First-principles data

| Crystal | Symmetry | System | Theory | Remark | Result | experiment |
|---|---|---|---|---|---|---|
| Ga4Al3As7 | R3m | neutral As vacancy (site 6 of 7), 56-atom cell | B3LYP+D4 | doubtful | cell spin magnetic moment 0.500 Bohr magnetons; largest single-site spin moment (m_max) 0.055 Bohr magnetons | - |
| AgCu2Al3 | C2 | (100) surface, 4.5 Å film | PBEsol | doubtful | density of states within about 0.2 eV of the Fermi energy 0.427 states/eV per atom | - |
| SnGe4SeTe4 | R3m, #160 | - | HSE06 | - | computed E_g (direct) 0.686 eV | - |
| delta′-niobium nitride | P63/mmc, #194 | (11-20) facet, 4.5 Å film | r2SCAN | - | surface energy γ 2.8 J m-2 | - |
| YInV2O8 | I-4 | neutral O vacancy (3-fold site), 24-atom cell, from the pure elements | r2SCAN | - | formation energy E_f 4.7 eV | - |
| In6As5P | Cm, #8 | - | PBE | doubtful | Debye characteristic temperature from elastic data 221.3 K | - |
| auricupride (Cu3Au) | - | neutral missing gold atom, 32-atom cell | r2SCAN | - | density of states within about 0.4 eV of the Fermi energy 0.277 states/eV per atom | - |
| Ga2AlSb3 | P3m1, #156 | (11-20) facet, 6.5 Å film | SevenNet-0+D3(BJ) (machine-learned potential) | - | surface energy γ 0.6 J m-2 | - |
| PtGa | - | (110) surface slab, about 10 Å thick | PBEsol | - | computed band-gap energy 0.0 eV | - |
| AlB3P4 | P-43m, #215 | - | r2SCAN | doubtful | static dielectric constant κ 10 | - |
| Ta2TiC3 | I4/mmm, #139 | (110) facet, 8.8 Å film | r2SCAN | - | density of states within about 0.2 eV of the Fermi energy 0.223 states/eV per atom | - |
| α-tin monosulfide | Pnma, #62 | (010) facet, 6.0 Å film | PBE | - | surface energy γ 0.4 J m-2 | - |
| Si | Ia-3 | (001) surface, 6.7 Å film, hydrogen-capped | PBE | - | valence band maximum below the vacuum level 4.4 eV | - |
| TaNbCN | R3m, #160 | - | RPBE | - | density of states within about 0.2 eV of the Fermi energy 0.295 states/eV per atom; average band velocity magnitude at E_F 7.882 10⁵ m/s | - |
| HfZrTiN3 | P3m1, #156 | carbon replacing nitrogen (next to 3 Hf and 3 Zr), 1 in 12 | PBE | - | lattice parameter a 3.178 Å; c 7.717 Å; average distance from the impurity site to the 6 nearest atoms 2.269 Å; relative variation of the volume per atom 0.641 % | - |
| Ti2CN | R-3m, #166 | - | PBE | doubtful: it includes the strain energy of another functional's geometry | E_f -1.4 eV atom⁻¹ | - |
| Al6P2NAs3 | P31m, #157 | - | PBE | - | computed band-gap energy 0.7 eV | - |
| 2H-SnS2 | P-3m1 | Sb substituting for Sn, under -2.4% of biaxial strain in the (0001) plane, 1 in 9 | LDA | doubtful | cell spin magnetic moment 0.004 Bohr magnetons; largest single-site spin moment (m_max) 0.000 Bohr magnetons | - |
| YSc5In2N8 | R3m, #160 | - | r2SCAN+D3(BJ)-ATM | - | computed largest spacing between adjacent energy levels near the Fermi level 1.014 eV; computed energy gap between occupied and unoccupied states 1.014 eV | - |
| Ti6Ir7Al16 | Fm-3m | neutral Ti-on-Al antisite (13-fold site), 29-atom cell | r2SCAN | - | average outward movement of the atoms coordinating the defect site 0.013 Å; maximum change in position of a host atom 0.047 Å | - |
| D019 Ni3Sn | - | (0001) facet, 4.2 Å film | PBEsol | - | work function Φ 4.7 eV | - |
| IrCo3 | P-6m2 | neutral Co vacancy (next to 9 Co and 3 Ir), 36-atom cell, Co-rich | r2SCAN | doubtful: it includes the strain energy of another functional's geometry | formation energy E_f 1.7 eV | - |
| GeSi3 | R-3m | neutral Ge vacancy, 32-atom cell | LDA | - | density of states within about 0.4 eV of the Fermi energy 0.480 states/eV per atom | - |
| antiferrodistortive strontium titanate | - | - | rSCAN | doubtful: it includes the strain energy of another functional's geometry | E_f -3.5 eV atom⁻¹ | SrTiO3 (perovskite, Pm-3m): formation enthalpy -3.44 eV/atom (298 K) |